Task: estimate the HSE06 result for Nd<sub>2</sub>NCl<sub>3</sub> [#60] (remark: 4f levels left out).
Answer: calculated band-gap energy 4.45 eV